Q: What does hybrid DFT (HSE06) give for Cd2Hg2Te3S (P1) (-1% uniaxial strain along [001])?
A: The longest distance from Te to its first shell of neighbours is 2.852 Å and the mean transverse strain is 0.382 %.

Task: estimate the hybrid DFT (HSE06) result for Sc2Te3 (scandium(III) telluride) (Fddd) (+1% equibiaxial strain in (100)).
Answer: longest distance from Te to its first shell of neighbours 2.971 Å and strain normal to the (100) plane -0.643 %

Q: What does hybrid DFT (HSE06) give for Al5Sb3Te3 (Pmm2)?
A: The longest distance from Te to its first shell of neighbours is 2.693 Å.

Q: What does hybrid DFT (HSE06) give for ordered Rb2Te0.5S0.5Se2 (Cm) (+2.4% equibiaxial strain in (100))?
A: The longest distance from Te to its first shell of neighbours is 2.540 Å.

Q: What does hybrid DFT (HSE06) give for Hg3Zn3Se4Te2 (Cm) (-0.8% equibiaxial strain in (100))?
A: The longest distance from Te to its first shell of neighbours is 2.783 Å and the strain normal to the (100) plane is 0.800 %.

Q: What does DFT (r2SCAN) give for AgInTeS (I2_12_12_1) (uniaxial [100] strain of -1%)?
A: The longest distance from Te to its first shell of neighbours is 2.814 Å and the mean transverse strain is 0.393 %.

Task: estimate the r²SCAN+D3(BJ) result for TiTe3 (titanium tritelluride) (P2_1/m) (uniaxial [100] strain of -1.5%).
Answer: longest distance from Te to its first shell of neighbours 3.206 Å and mean transverse strain 0.254 %

Q: What does DFT (r2SCAN) give for Mg3YTe4 (Cmmm) (+1% equibiaxial strain in (001))?
A: The longest distance from Te to its first shell of neighbours is 3.112 Å and the strain normal to the (001) plane is -0.669 %.

Q: What does DFT (r2SCAN) give for BaAg2SnSe3Te (P1)?
A: The longest distance from Te to its first shell of neighbours is 3.147 Å.

Task: estimate the r²SCAN+D3(BJ) result for Ta2Te3 (C2/m) (+0.5% equibiaxial strain in (001)).
Answer: longest distance from Te to its first shell of neighbours 2.894 Å and strain normal to the (001) plane -0.108 %

Q: What does DFT (r2SCAN) give for BiSb3S3Te3 (Imm2) (external pressure of 6 GPa)?
A: The longest distance from Te to its first shell of neighbours is 3.277 Å and the change in volume is -9.912 %.

Task: estimate the DFT (r2SCAN) result for CdMnTe2 (Cm) (+2% equibiaxial strain in (001)).
Answer: longest distance from Te to its first shell of neighbours 2.850 Å and strain normal to the (001) plane -1.669 %

Q: What does DFT (PBEsol) give for CrInTe4 (P2/m) (uniaxial [010] strain of -4.5%)?
A: The longest distance from Te to its first shell of neighbours is 3.199 Å and the mean transverse strain is 1.325 %.

Task: estimate the r²SCAN+rVV10 result for ordered Sn0.5Ge0.5S0.5Te0.5 (Pm) (uniaxial [010] strain of -1.5%).
Answer: longest distance from Te to its first shell of neighbours 2.906 Å and mean transverse strain 0.621 %

Task: estimate the HSE06+D3 result for tellurite (tellurium dioxide) (external pressure of 8 GPa).
Answer: longest distance from Te to its first shell of neighbours 2.111 Å and change in volume -15.43 %

Q: What does hybrid DFT (HSE06) give for Cu3AgGa2Al2Te8 (C2) (-0.8% equibiaxial strain in (001))?
A: The longest distance from Te to its first shell of neighbours is 2.741 Å and the strain normal to the (001) plane is 0.719 %.